DFT results

Q: What does r²SCAN give for an extra C atom in amorphous W64B20N16 (in one cell, at the highest saddle of the easiest endless path, with nearby atoms W 1.95, W 1.97, W 2.04, W 2.48 Å away, without zero-point energy) (remark: not checked against measurements; a site's energy may be too low, if the glass itself settled; a most stable site has a host atom moved to another place, and a lower one may have been missed; for H in metallic glasses such barriers are mostly above the measured ones; a learned potential made the glass)?
A: The diffusion activation energy is 2.77 eV.

Task: estimate the PBEsol on rescaled r2SCAN geometries result for an extra O atom in amorphous Ni60Nb40 (mean over cells, without zero-point energy) (remark: not checked against measurements; an unconverged hop may be higher; a most stable site has a host atom moved to another place, and a lower one may have been missed; for H in metallic glasses such barriers are mostly above the measured ones; a learned potential made the glass).
Answer: diffusion activation energy 1.73 eV

Task: estimate the r²SCAN result for one oxygen atom introduced into the amorphous Cu50Zr50 structure (zero-point energy omitted, average of the model structures) (remark: not checked against measurements; a site's energy may be too low, if the glass itself settled; a most stable site has a host atom moved to another place, and a lower one may have been missed; for H in metallic glasses such barriers are mostly above the measured ones; a learned potential made the glass).
Answer: diffusion activation energy 1.88 eV

Task: estimate the PBEsol on rescaled r2SCAN geometries result for one bromine atom introduced into the amorphous Ti37Al27C36 structure (in one cell, at the highest saddle of the easiest endless path, with nearby atoms Ti 2.43, Al 2.45, Al 2.52, Ti 2.77 Å away, without zero-point energy) (remark: not checked against measurements; the glass itself settled at a site, which makes this unsure; a most stable site has a host atom moved to another place, and a lower one may have been missed; the chain of hops may not join up in DFT; for H in metallic glasses such barriers are mostly above the measured ones; a learned potential made the glass).
Answer: diffusion activation energy 3.15 eV

Q: What does r²SCAN give for one oxygen atom introduced into the amorphous Ti38B25N37 structure (without zero-point correction, top of the lowest-barrier long-range migration path in one cell, titanium neighbors at 1.82, 1.85 and 1.91 Å) (remark: not checked against measurements; a most stable site has a host atom moved to another place, and a lower one may have been missed; for H in metallic glasses such barriers are mostly above the measured ones; a learned potential made the glass)?
A: The diffusion activation energy is 3.67 eV.

Q: What does RPBE on rescaled r2SCAN geometries give for an extra O atom in amorphous Ir45Ta55 (in one cell, at the highest saddle of the easiest endless path, with nearby atoms Ta 1.96, Ta 2.00, Ta 2.01, Ir 2.19 Å away, without zero-point energy) (remark: not checked against measurements; the glass itself settled at a site, which makes this unsure; a most stable site has a host atom moved to another place, and a lower one may have been missed; for H in metallic glasses such barriers are mostly above the measured ones; a learned potential made the glass)?
A: The diffusion activation energy is 2.44 eV.

Task: estimate the RPBE on rescaled r2SCAN geometries result for an extra Br atom in amorphous TaN (in one cell, at the highest saddle of the easiest endless path, with nearby atoms Ta 2.48, N 2.55, Ta 2.56, Ta 2.68, Ta 2.77, Ta 2.79, Ta 2.79, Ta 3.07 Å away, without zero-point energy) (remark: not checked against measurements; a cell of the glass isn't fully settled; the settled glass's own saddles weren't calculated, which makes the barrier unsure; a most stable site has a host atom moved to another place, and a lower one may have been missed; for H in metallic glasses such barriers are mostly above the measured ones; a learned potential made the glass).
Answer: diffusion activation energy 4.09 eV

Task: estimate the RPBE on rescaled r2SCAN geometries result for one nitrogen atom introduced into the amorphous TaC structure (zero-point energy omitted, average of the model structures) (remark: not checked against measurements; the glass itself settled at a site, which makes this unsure; a cell of the glass isn't fully settled; the settled glass's own saddles weren't calculated, which makes the barrier unsure; a most stable site has a host atom moved to another place, and a lower one may have been missed; the chain of hops may not join up in DFT; a site's energy may be too low, if the glass itself settled; an unconverged hop may be higher; for H in metallic glasses such barriers are mostly above the measured ones; a learned potential made the glass).
Answer: diffusion activation energy 3.49 eV

Task: estimate the r²SCAN result for one nitrogen atom introduced into the amorphous W64B20N16 structure (without zero-point correction, top of the lowest-barrier long-range migration path in one cell, tungsten neighbors at 1.98, 2.00 and 2.12 Å) (remark: not checked against measurements; a cell of the glass isn't fully settled; the settled glass's own saddles weren't calculated, which makes the barrier unsure; a most stable site has a host atom moved to another place, and a lower one may have been missed; exchange with the host's own atoms wasn't searched, and may be easier; for H in metallic glasses such barriers are mostly above the measured ones; a learned potential made the glass).
Answer: diffusion activation energy 2.41 eV

Task: estimate the PBEsol on rescaled r2SCAN geometries result for an extra C atom in amorphous W4N (mean over cells, without zero-point energy) (remark: not checked against measurements; the glass itself settled at a site, which makes this unsure; a cell of the glass isn't fully settled; the settled glass's own saddles weren't calculated, which makes the barrier unsure; a most stable site has a host atom moved to another place, and a lower one may have been missed; for H in metallic glasses such barriers are mostly above the measured ones; a learned potential made the glass).
Answer: diffusion activation energy 2.47 eV